Calculated properties

compound & symmetry & system & functional & remark & result \\
\hline
InGaZnO4 in the amorphous phase & - & O atom (neighbours Ga at 1.89 Å (which has 5 O), Zn at 2.11 Å (5 O), In at 2.14 Å (5 O), In at 2.29 Å (5 O); 2.58 Å from the defect) at an O vacancy holding one H (charge +1; as H on metal; the missing O was bonded to 3 In and 1 Zn; nearest metals Zn at 1.8 Å, In at 2.2 Å, In at 2.3 Å, In at 2.5 Å and Zn at 3.0 Å) & r2SCAN ΔSCF & not checked against measurements; a learned potential made the glass; without the cell's charged background, about 0.2 eV higher per unit of positive charge & O 1s BE shift vs. mean O BE of the defect-free film 0.25 eV \\
one Mo atom on suspended single-layer 1T-PtSe2 with a closest-spaced pair of V_Se, one per face & - & - & r2SCAN+rVV10 & not checked against measurements; may not be converged; a trap on the path costs more to leave; leaving the opening costs more & energy barrier for passing through the monolayer from the landing site 0.73 eV \\
TS2 for Sn–O cleavage in Sn(OH)3-OSn(OH)3 (SnO2 cluster model) by Cl⁻ in water & - & 3 further explicit waters, etchant at 1 mol/L, a path on which the metal first binds the new group; at this point: Sn-O breaks & B3LYP-D4/C-PCM & - & r(Sn–O_leaving) 3.213 Å; modulus of the imaginary frequency ω_i 47 cm^-1 \\
one Au atom on substrate-free monolayer 1H-TaS2 with an isolated O_S point defect in the top S sublayer & - & - & rev-vdW-DF2 & not checked against measurements & activation energy for passing through the sheet from above, starting from the landing site 2.85 eV; ΔE‡ for upward passage through the sheet, relative to the landing site on the lower face 2.94 eV \\
a-TiO2 with a surface OH coverage of 4.1 per nm² & - & reaction O-[C4H12NSi]* + Ru(EtCp)2 → O-Ru(EtCp)* + [C4H12NSi]EtCp* (Ru(EtCp)2 = bis(ethylcyclopentadienyl)ruthenium) at a full inhibitor layer of bis(dimethylamino)dimethylsilane (bound by SiMe2(NMe2)2 + H* → SiC4H12N* + C2H7N; 2.0 per nm²), less one molecule per cell,, 1.46 nm² supercell & r2SCAN+rVV10 & not checked against measurements; one patch of a glass that a learned potential made & reaction energy to the adsorbed products, relative to the separated reactants 1.99 eV \\
isolated slab with 5 metal-atom layers built from bulk P21/c Hf0.5Zr0.5O2 in the (-111) orientation & - & Hf and Zr on alternating planes, each surface covered with 3 HCl per 44 Å² cell & r2SCAN+rVV10 & not checked against measurements & out-of-plane distance between metal-ion layers 1 and 2, numbered from each free surface and averaged over the two 3.154 Å; out-of-plane distance between metal-ion layers 2 and 3, numbered from each free surface and averaged over the two 3.158 Å \\
splitting of a free ReOCl2 molecule into neutral ReOCl and Cl fragments & - & - & B2GP-PLYP-D3(BJ)//ωB97X-D3(BJ) & not checked against measurements & BDE(0 K) 4.39 eV \\
amorphous Al2O3 with 7.2 OH per nm² & - & reaction O-H* + SiCl4 → O-SiCl3* + HCl, 1.11 nm² cell, gas at 10 Pa & transition-state theory on ωB97M-V//r2SCAN+rVV10 & r2SCAN+rVV10 missed its lab check on sticking probabilities; a higher saddle may lie on the way; includes a surface proton's move; one patch of a glass that a learned potential made; other bonds change too; the slab has a lower form & E_a(from adsorbed state, 250 °C) in the Arrhenius rate law 0.19 eV; base-10 logarithm of the unimolecular rate constant from the adsorbed state in s⁻¹ at 250 °C 10.7 \\
Mo3Al & Pm-3n, no. 223 & freestanding NW (wire axis ∥ [100], D = 0.48 nm), 6 atoms per unit cell, composition Al2Mo4, T = 300 K, transport along the wire axis & RPBE on rescaled r2SCAN geometries & not checked against measurements & ballistic conductance at E − E_F = -0.2 eV 3.99 G₀; ballistic conductance at E − E_F = -0.1 eV 4.00 G₀; ballistic conductance at E − E_F = +0.1 eV 3.13 G₀; ballistic conductance at E − E_F = +0.2 eV 2.97 G₀ \\
gaseous MoHI2 & - & - & ωB97M(2)//PBE0-D3(BJ) & - & E_BS(M_S = 1/2) − E(S = 3/2) 63.9 kJ/mol \\
Ruddlesden-Popper Sr2ZrO4 & - & (001) film at -2% biaxial strain, space group Pbca & HSE06 on r2SCAN+rVV10 geometries & not checked against measurements & calculated band gap E_g 5.47 eV \\
polar orthorhombic (Pca21) ZrO2 with Sc on 6.25% of the cation sites and Ta on 6.25% of the cation sites & - & cell and ions relaxed to zero stress, single Zr28Sc2Ta2O64 SQS cell & PBEsol & - & average low-frequency dielectric constant at constant strain 26.6; static k value along the long a-axis at fixed strain 22.9; b-axis static k value at fixed strain 29.2; static dielectric tensor component ε_33 at fixed strain, with 3 along the polar axis c 27.6 \\